- Au9InSn2 in P-6m2, +3% biaxial strain in the (0001) plane, other dimensions held: DFT (r2SCAN) (remark: doubtful) ΔE vs. the undeformed cell 18.06 meV per atom
- 2H-cuprous chromite, (0001) plane strained biaxially by -1.5%: MACE-MPA-0 (machine-learned potential) ΔE vs. the undeformed cell 4.021 meV per atom, average of the two in-plane principal stresses (tension taken as positive) -3.870 GPa
- Rh₄CuAl₅ in P4/mmm, (001) plane strained biaxially by -2.4%: SOGGA11 ΔE vs. the undeformed cell 14.94 meV per atom, average of the two in-plane principal stresses (tension taken as positive) -6.747 GPa
- Ag3PS4 in Pmn21, +4.5% shear strain between [001] and [010]: PET-OMAD-S (machine-learned potential) ΔE vs. the undeformed cell 1.628 meV per atom, τ 0.540 GPa
- BiAs₂Te₃ in P3̄m1, under +1.2% shear between [11̄00] and [0001]: PBEsol+D3(BJ) ΔE vs. the undeformed cell 0.781 meV per atom, τ 0.770 GPa
- Cs2SiH6 in Fm-3m, +2% uniaxial strain along [001], other dimensions held: DFT (PBEsol) ΔE vs. the undeformed cell -0.014 meV per atom, axial stress under uniaxial loading (tensile positive) 0.606 GPa
- ZrMoSi in Pnma, +2% biaxial strain in the (100) plane: PET-OMat-S (machine-learned potential) ΔE vs. the undeformed cell 12.59 meV per atom, average of the two in-plane principal stresses (tension taken as positive) 5.607 GPa
- zircon gadolinium vanadate, -2.4% strain along [001], no Poisson relaxation: MACE-MPA-0+D3(BJ) (machine-learned potential) ΔE vs. the undeformed cell 7.963 meV per atom, axial stress under uniaxial loading (tensile positive) -7.671 GPa